Calculated properties

Task: estimate the DFT (r2SCAN) result for a Zn atom (bonded to 4 O; 3.29 Å from the defect) at interstitial H (charge -1; as H on metal; nearest metals In at 1.8 Å, Zn at 2.1 Å, In at 2.8 Å, Ga at 3.1 Å and Zn at 3.3 Å) in amorphous InGaZnO4 quenched at 270 K/ps (remark: not checked against measurements; a learned potential made the glass; usually not the lowest form at this charge; includes a lasting rearrangement of the glass; without the cell's charged background, about 0.2 eV higher per unit of positive charge; with the core hole its sign may differ).
Answer: initial-state zinc 1s core-electron binding energy minus its mean value in the film without defects 0.34 eV and Zn 1s BE shift (initial state only, same atom, defective minus pristine) 0.05 eV

Q: What does r2SCAN on r2SCAN+rVV10 geometries give for a surface Si atom (bonded to 3 Si, and to N of the adsorbate; 0.3 Å below the adsorbate-free surface's top heavy atom; one of 2 alike) beside intact adsorbed Ta(NMe2)5 on clean Si(100)-p(2×2) with buckled dimers (adsorbed at an areal density of 0.85/nm²) (remark: partly dissociated, with a bond stretched by over 18%; at best metastable, as a reacted form is lower)?
A: The ground-state q_Bader(Si) is 0.49 e, the Si Bader charge (core-hole state, incl. hole charge) is -0.49 e and the CLS_max − CLS_min for Si 2p3/2 over like atoms (initial state) is 0.22 eV.

Task: estimate the B3LYP-D4/C-PCM result for the intermediate in the aqueous oxidation of the Si-Si bond of Si(OH)3-SiH3 (a cluster model of silicon) by HO2⁻ (1 further explicit water, etchant at 1 mol/L, multistep oxidation; at this point: adduct).
Answer: length of the Si–Si bond to the leaving group 2.380 Å

Q: What does one-shot HSE06 on r2SCAN+rVV10 orbitals and geometries give for a free-standing (110) film of 4 cation layers cut from tetragonal (P42/nmc) ZrO2 (indexed on a 3.6 × 3.6 × 5.2 Å cell, bare, held to its symmetry) (remark: not checked against measurements; keeps its phase only while its symmetry is held; the k-mesh can miss a band edge)?
A: The E_ea relative to the bulk conduction-band edge (mean of both sides) is 3.10 eV.

Q: What does r2SCAN ΔSCF give for the S–N complex (S_O–N_i) in monoclinic HfO2 (charge -3, on the O site with 3 Hf at 2.04 to 2.14 Å, atom: N with 4 Hf at 2.06 to 2.16 Å and 3 O at 2.41 to 2.59 Å, part of the defect) (remark: such values missed their lab check)?
A: The N 1s binding energy minus that of nitrogen substituting for oxygen in charge state -1 is -0.63 eV, the initial-state contribution to the N 1s core-level shift relative to substitutional N on the O site in charge state -1 is -0.61 eV and the final-state contribution to the N 1s core-level shift relative to N on the O site in charge state -1 is -0.02 eV.

Task: estimate the r2SCAN ΔSCF on r2SCAN+rVV10 geometries result for an N atom (bonded to H, N and C) of intact adsorbed benzotriazole on SiO2 (amorphous, dried, strained and exposed Si, free OH: 1.4/nm²) (adsorbed at an areal density of 0.69/nm²) (remark: its lab check passed, but had no case like this; one small patch, and a learned potential made the glass; the surface is metastable, as it has a lower form; less sure, as electrons probably drifted into a level that the hole pulls down).
Answer: N 1s XPS binding energy referred to the vacuum level of the surface before adsorption and calibrated to a single measured peak 408.72 eV

Q: What does DFT (r2SCAN) give for (21-31) twin in hcp Ru doped with Cu at the boundary (A = 0.93 nm² per solute) (remark: only its sign was checked against measurements; the host has moments that may be an artifact)?
A: The free-surface minus interface segregation energy per solute atom (Rice-Wang, negative = embrittling), with the solute at its as-cleaved surface site is -0.76 eV and the ΔW_sep per unit area, no solute redistribution after cleavage is -0.13 J/m^2.

Q: What does r2SCAN+rVV10 give for a C atom (bonded to H, O and C) of intact adsorbed benzaldehyde on clean Cu(111) (adsorbed at an areal density of 1.14/nm²)?
A: The interatomic distance between bonded C and H atoms is 1.11 Å, the interatomic distance between bonded C and O atoms is 1.27 Å, the d_C-C is 1.44 Å and the height above the topmost non-hydrogen atom of the adsorbate-free surface is 2.1 Å.

Task: estimate the DD-r2SCAN result for Ni replacing Si in zinc-blende SiC (total magnetic moment 2 μB for q = 0 and 3 μB for q = -1) (remark: such values missed their lab check).
Answer: E(q = 0, R_eq of q = -1) − E(q = 0, R_eq of q = 0) 0.26 eV, electron–phonon coupling strength (Huang–Rhys factor) in charge state 0, from the geometry of charge state -1 3.7, effective phonon energy at charge 0, 0/-1 configuration coordinate 60 meV, E(q = -1, R_eq of q = 0) − E(q = -1, R_eq of q = -1) 0.28 eV, electron–phonon coupling strength (Huang–Rhys factor) in charge state -1, from the geometry of charge state 0 3.7 and effective phonon energy at charge -1, 0/-1 configuration coordinate 64 meV

Q: What does RPBE give for diffusion of the Si vacancy along the Σ5 (310)[001] symmetric tilt grain boundary in fluorite CoSi2 (remark: not checked against measurements)?
A: The energy barrier to migration along [001] is 1.46 eV, the energy barrier to migration along [1-30] is 1.90 eV, the lowest-direction migration energy relative to bulk is -0.18 eV and the migration barrier in the easiest direction minus the bulk's, plus the segregation energy is -1.51 eV.

Task: estimate the DFT (LDA) result for a 5-layer stack of BN in Ab Bc Ab Bc Ca stacking (bottom-up stacking notation, uppercase anions) (remark: not checked against measurements).
Answer: theoretical E_g 4.06 eV

Q: What does ωB97M-V/SMD//B3LYP-D4 give for the aqueous reaction HF + SiH2(OH)(AsH2) → SiH2F(OH) + AsH3 (undissociated molecules at 1 mol/L in pure water, no explicit solvent) (remark: checked against only a few measurements; the continuum hydrates HF too weakly)?
A: The ΔG_rxn at 25 °C is -116.6 kJ mol⁻¹ and the electronic reaction energy ΔE is -109.4 kJ mol⁻¹.

Q: What does scalar-relativistic r2SCAN give for an isolated system of one neutral cobalt atom and one neutral rubidium atom (lowest-lying electronic state obtained)?
A: The highest occupied orbital eigenvalue ε_H at 0.25 Å is -3.37 eV, the highest occupied orbital eigenvalue ε_H at 0.3 Å is -3.35 eV, the highest occupied orbital eigenvalue ε_H at 0.35 Å is -5.00 eV, the highest occupied orbital eigenvalue ε_H at 0.4 Å is -4.89 eV, the highest occupied orbital eigenvalue ε_H at 0.45 Å is -4.28 eV and the highest occupied orbital eigenvalue ε_H at 0.5 Å is -3.18 eV.

Task: estimate the ωB97M-V//ωB97X-D3(BJ) result for the gas-phase dissociation SnH2Me2⁻ → SnH2Me⁻ + CH3 (remark: not checked against measurements; the ion is at best metastable).
Answer: fragmentation energy at 0 K 0.52 eV

Task: estimate the ωB97X-D3(BJ) result for the TaBr5 + SiHCl3 → Ta(SiCl3)Br4 + HBr silylation transition state in the gas phase (singlet pathway).
Answer: d(H–Br) of the forming bond 1.51 Å and Mayer bond index for the forming H-Br bond 0.67

Q: What does ωB97M-V//ωB97X-D3(BJ) give for the gas-phase dissociation Sn(allyl)Me3 → SnMe3 + allyl (remark: not checked against measurements)?
A: The bond strength (BDE, 0 K) is 2.34 eV.

Task: estimate the DD-RSH-CAM result for Sb on Mo's site in 2H-MoTe2 [P63/mmc] (remark: this method missed its lab check).
Answer: highest stable defect charge state 1 e

Q: What does hybrid DFT (HSE06) give for the N–Si complex (N_Ge–Si_Ge) in α-Ge (total magnetic moment 1 μB for q = 0 and 0 μB for q = -1) (remark: such energies were too low in their lab check)?
A: The photon energy of vertical emission on electron capture at charge 0, if radiative is 0.20 eV and the Franck-Condon photoionization energy for hole release from charge 0 is 0.60 eV.

Q: What does rev-vdW-DF2 give for the reaction CNH* → NH* + C* on N-terminated ε-TaN(10-11) (remark: not checked against measurements)?
A: The energy of reaction with all species adsorbed separately is -0.45 eV.

Task: estimate the DFT (r2SCAN) result for an H atom (of a hydroxyl; nearest O at 0.969 and 2.17 Å; its O has Ga at 1.89 Å (which has 4 O), Zn at 2.00 Å (4 O)) at interstitial H (charge +1; as a hydroxyl; nearest metals Ga at 2.4 Å, Zn at 2.4 Å, Ga at 2.6 Å, In at 2.9 Å and Ga at 3.1 Å) in non-crystalline In–Ga–Zn oxide with [In]:[Ga]:[Zn] = 1:3:6 (remark: such values missed their lab check, which had only other elements; a learned potential made the glass).
Answer: ²H quadrupole coupling constant C_Q 0.283 MHz and asymmetry parameter of the nuclear quadrupole interaction 0.06

Task: estimate the harmonic transition-state theory on rev-vdW-DF2 result for the reaction Ni(iPr-dad)2* + O* → Ni(CH3CH(CH3)NCHCHNC(CH3)CH3)(iPr-dad)* + OH* on Ni(111) (iPr-dad: 1,4-diisopropyl-1,4-diazabutadiene) (remark: this method missed its lab check on barriers).
Answer: log10 of the reverse rate coefficient in s⁻¹ per surface site at 300 °C, for unit coverages of the reacting species -0.7

Task: estimate the ωB97M-V//ωB97X-D3(BJ) result for the reactant complex of the gas-phase oxidative addition Rh(acac)(cod) + HI → RhH(acac)(cod)I (singlet; acac: acetylacetonate, cod: 1,5-cyclooctadiene) (remark: not checked against measurements).
Answer: ΔH_298 with respect to the isolated reactants -32.3 kJ mol⁻¹

Q: What does scalar-relativistic Hartree-Fock give for an isolated pair of neutral Mg and Tl atoms (lowest electronic state found, relative to the separate atoms) (remark: not checked against measurements)?
A: The interaction energy at a separation of 0.6 Å is 817.9 eV, the interaction energy at a separation of 0.7 Å is 490.0 eV and the interaction energy at a separation of 0.8 Å is 309.8 eV.

Task: estimate the r2SCAN+rVV10 on rev-vdW-DF2 geometries result for an ordered monolayer of the sulfonic acid C12H26O3S (R-SO3H → RSO3* + ½ H2, R = dodecyl) on bare W(110) (remark: not checked against measurements; a small difference, which magnifies errors).
Answer: ΔE per added molecule (3.54 → 4.04 molecules/nm², ΔE < 0 favorable) -4.2 eV and ΔE per added molecule (4.04 → 4.72 molecules/nm², ΔE < 0 favorable) -4.3 eV